Calculated properties

polar orthorhombic (Pca21) Hf₀.₅Zr₀.₅O₂ with In on 12.5% of the cation sites and Ta on 12.5% of the cation sites, stress-free, one quasi-random Hf12Zr12In4Ta4O64 cell, uniform polarization reversal with oxygen crossing the cation planes, through Pbcm by r²SCAN+rVV10 -> volume per cation site (at the transition state) 32.68 Å³, computed band gap (at the transition state) 4.05 eV
tetragonal Hf₀.₅Zr₀.₅O₂ in P42/nmc with La at 12.5% and Ge at 6.25% of the cation sites and O vacancies at 3.12% of the O sites for charge neutrality, stress-free, one quasi-random Hf13Zr13La4Ge2O62 cell by r²SCAN+rVV10 (remark: the tetragonal cell is distorted, and is tetragonal only on average) -> volume per cation site 34.49 Å³
polar orthorhombic (Pca21) ZrO₂ with Sc on 6.25% of the cation sites and Nb on 6.25% of the cation sites, stress-free, one quasi-random Zr28Sc2Nb2O64 cell, uniform polarization reversal through the tetragonal structure by r²SCAN+rVV10 -> volume per cation site (at the transition state) 33.77 Å³, computed band gap (at the transition state) 3.75 eV
Ti-doped antipolar orthorhombic Pbca ZrO₂ with 9.38% of the cation sites occupied by Ti, stress-free, one quasi-random Zr29Ti3O64 cell by r²SCAN+rVV10 -> volume per cation site 33.10 Å³
polar orthorhombic HfO₂ with Ti substituting for 6.25% of the cations, (111) film at 0% biaxial strain, one quasi-random Hf30Ti2O64 cell, uniform polarization reversal with oxygen crossing the cation planes, through Pbcm by r²SCAN+rVV10 -> volume per cation site (at the transition state) 32.25 Å³, computed band gap (at the transition state) 3.52 eV
wurtzite GaN doped with 16.7% Sc on the cation sites, (0001) film at -3% biaxial strain, one quasi-random Ga40Sc8N48 cell, uniform polarization reversal through the layered hexagonal structure by r²SCAN+rVV10 -> volume per cation site (at the transition state) 24.33 Å³, c/a ratio (at the transition state) 1.818, computed band gap (at the transition state) 1.89 eV
Ca-Ti co-doped wurtzite AlN with 4.17% Ca and 4.17% Ti on the cation sites, stress-free, one quasi-random Al44Ca2Ti2N48 cell, uniform polarization reversal through the layered hexagonal structure by r²SCAN+rVV10 -> volume per cation site (at the transition state) 20.21 Å³, c/a ratio (at the transition state) 1.299, computed band gap (at the transition state) 1.96 eV
layered hexagonal (held flat) ZnO with Mg on 33.3% of the cation sites, clamped to the wurtzite phase's (0001) plane at 0% biaxial strain, one quasi-random Zn32Mg16O48 cell by r²SCAN+rVV10 -> volume per cation site 21.25 Å³, c/a ratio 1.445, mean in-plane stress (positive if tensile) -21.8 GPa
wurtzite Al₀.₈₃Sc₀.₁₇N doped with 2.08% Y on the cation sites, stress-free, one quasi-random Al39Sc8YN48 cell, lowest unconstrained path found for polarization reversal in 48 formula units by r²SCAN+rVV10 -> volume per cation site (at the transition state) 22.49 Å³, c/a ratio (at the transition state) 1.575, computed band gap (at the transition state) 3.79 eV
Ge-doped antipolar orthorhombic Pbca ZrO₂ with 6.25% of the cation sites occupied by Ge, clamped to the polar phase's (111) plane at +2% biaxial strain, in its own lowest orientation, one quasi-random Zr30Ge2O64 cell by r²SCAN+rVV10 -> volume per cation site 34.18 Å³, mean in-plane stress (positive if tensile) 7.2 GPa
wurtzite Al₀.₆₇Sc₀.₃₃N doped with 16.7% B on the cation sites, (0001) film at +3% biaxial strain, one quasi-random Al24Sc16B8N48 cell by r²SCAN+rVV10 -> volume per cation site 22.28 Å³, c/a ratio 1.413, mean internal parameter u 0.4206, mean in-plane stress (positive if tensile) 5.5 GPa
polar orthorhombic Hf₀.₅Zr₀.₅O₂ with Ce substituting for 6.25% of the cations, (001) film at 0% biaxial strain, one quasi-random Hf15Zr15Ce2O64 cell, uniform polarization reversal with oxygen crossing the cation planes, through Pbcm by r²SCAN+rVV10 -> volume per cation site (at the transition state) 33.18 Å³, computed band gap (at the transition state) 2.39 eV
B3-type Al₀.₆₇Sc₀.₃₃N with B at 4.17% cation-site occupancy, stress-free, one quasi-random Al30Sc16B2N48 cell by r²SCAN+rVV10 -> volume per cation site 22.79 Å³
polar orthorhombic (Pca21) Hf0.5Zr0.5O2 with Al on 6.25% of the cation sites and compensating vacancies on 1.56% of the O sites, stress-free, one quasi-random Hf15Zr15Al2O63 cell, uniform polarization reversal with oxygen crossing the cation planes, through Pbcm by r²SCAN+rVV10 -> volume per cation site (at the transition state) 32.39 Å³, computed band gap (at the transition state) 3.77 eV
wurtzite AlN with Sc on 16.7% of the cation sites, (0001) film at -1% biaxial strain, one quasi-random Al40Sc8N48 cell, lowest unconstrained path found for polarization reversal in 48 formula units by r²SCAN+rVV10 -> volume per cation site (at the transition state) 22.09 Å³, c/a ratio (at the transition state) 1.635, computed band gap (at the transition state) 4.01 eV
layer-ordered wurtzite AlN with B on 16.7% of cation sites, all in every second (0001) cation layer, stress-free, Al40B8N48 cell, uniform polarization reversal through the layered hexagonal structure by r²SCAN+rVV10 -> volume per cation site (at the transition state) 18.86 Å³, c/a ratio (at the transition state) 1.342, computed band gap (at the transition state) 3.33 eV
polar orthorhombic Hf₀.₅Zr₀.₅O₂ with Ti substituting for 6.25% of the cations, (111) film at -2% biaxial strain, one quasi-random Hf15Zr15Ti2O64 cell, uniform polarization reversal with oxygen crossing the cation planes, through Pbcm by r²SCAN+rVV10 -> volume per cation site (at the transition state) 31.91 Å³, computed band gap (at the transition state) 3.55 eV
wurtzite AlN with Ga on 8.33% of the cation sites and Lu on 8.33% of the cation sites, stress-free, one quasi-random Al40Ga4Lu4N48 cell by r²SCAN+rVV10 -> volume per cation site 21.77 Å³, c/a ratio 1.595, mean internal parameter u 0.3827
barium-doped o-HfO₂ (Pbcn), dopant content 3.12% of cation sites, compensating oxygen-vacancy content 1.56% of oxygen sites, stress-free, one quasi-random Hf31BaO63 cell by r²SCAN+rVV10 -> volume per cation site 36.58 Å³
polar orthorhombic ZrO₂ with Ti substituting for 6.25% of the cations, (001) film at -2% biaxial strain, one quasi-random Zr30Ti2O64 cell, uniform polarization reversal with oxygen crossing the cation planes, through Pbcm by r²SCAN+rVV10 -> volume per cation site (at the transition state) 32.39 Å³, computed band gap (at the transition state) 3.54 eV
Ce-doped antipolar orthorhombic Pbca ZrO₂ with 6.25% of the cation sites occupied by Ce, clamped to the polar phase's (001) plane at -2% biaxial strain, in its own lowest orientation, one quasi-random Zr30Ce2O64 cell by r²SCAN+rVV10 -> volume per cation site 34.14 Å³, mean in-plane stress (positive if tensile) 0.1 GPa
wurtzite GaN with Sc on 29.2% of the cation sites, stress-free, one quasi-random Ga34Sc14N48 cell by r²SCAN+rVV10 -> volume per cation site 24.23 Å³, c/a ratio 1.583, mean internal parameter u 0.3846
wurtzite AlN doped with 33.3% Lu on the cation sites, stress-free, one quasi-random Al32Lu16N48 cell, lowest unconstrained path found for polarization reversal in 48 formula units by r²SCAN+rVV10 -> volume per cation site (at the transition state) 24.59 Å³, c/a ratio (at the transition state) 1.540, computed band gap (at the transition state) 3.25 eV
wurtzite GaN doped with 41.7% Lu on the cation sites, stress-free, one quasi-random Ga28Lu20N48 cell, uniform polarization reversal through the layered hexagonal structure by r²SCAN+rVV10 -> volume per cation site (at the transition state) 25.78 Å³, c/a ratio (at the transition state) 1.308, computed band gap (at the transition state) 1.48 eV
antipolar o-Hf₀.₅Zr₀.₅O₂ (Pbca) with 6.25% of cation sites occupied by Gd and 6.25% by Ta, stress-free, one quasi-random Hf14Zr14Gd2Ta2O64 cell by r²SCAN+rVV10 -> volume per cation site 33.52 Å³
wurtzite GaN doped with 4.17% Lu on the cation sites, stress-free, one quasi-random Ga46Lu2N48 cell, uniform polarization reversal through the layered hexagonal structure by r²SCAN+rVV10 -> volume per cation site (at the transition state) 22.51 Å³, c/a ratio (at the transition state) 1.411, computed band gap (at the transition state) 1.84 eV
wurtzite Al₀.₇₅Sc₀.₂₅N doped with 8.33% Y on the cation sites, (0001) film at +2% biaxial strain, one quasi-random Al32Sc12Y4N48 cell by r²SCAN+rVV10 -> volume per cation site 23.86 Å³, c/a ratio 1.466, mean internal parameter u 0.4067, mean in-plane stress (positive if tensile) 5.4 GPa
polar orthorhombic HfO₂ with Ti substituting for 3.12% of the cations, stress-free, one quasi-random Hf31TiO64 cell, uniform polarization reversal through the tetragonal structure by r²SCAN+rVV10 -> volume per cation site (at the transition state) 33.09 Å³, computed band gap (at the transition state) 3.79 eV
P42/nmc-phase ZrO₂ whose cation sites are 3.12% Be and whose O sites are 1.56% vacant, the vacancies compensating the dopant, clamped to the polar phase's (111) plane at 0% biaxial strain, in its own lowest orientation, one quasi-random Zr31BeO63 cell by r²SCAN+rVV10 -> volume per cation site 33.49 Å³, mean in-plane stress (positive if tensile) -0.3 GPa
t-phase ZrO₂ (space group P42/nmc) with 18.8 cation% Ge, stress-free, one quasi-random Zr26Ge6O64 cell by r²SCAN+rVV10 -> volume per cation site 33.03 Å³
Pca21-phase Hf₀.₅Zr₀.₅O₂ doped with 12.5% Y and 6.25% Ti (cation-site basis) and containing 3.12% compensating O vacancies (O-site basis), stress-free, one quasi-random Hf13Zr13Y4Ti2O62 cell, uniform polarization reversal with oxygen crossing the cation planes, through Pbcm by r²SCAN+rVV10 -> volume per cation site (at the transition state) 33.73 Å³, computed band gap (at the transition state) 3.35 eV
Gd-doped monoclinic HfO₂ (P21/c) with Gd on 6.25% of cation sites and charge-compensating vacancies on 1.56% of O sites, clamped to the polar phase's (001) plane at 0% biaxial strain, in its own lowest orientation, one quasi-random Hf30Gd2O63 cell by r²SCAN+rVV10 -> volume per cation site 34.55 Å³, mean in-plane stress (positive if tensile) -1.2 GPa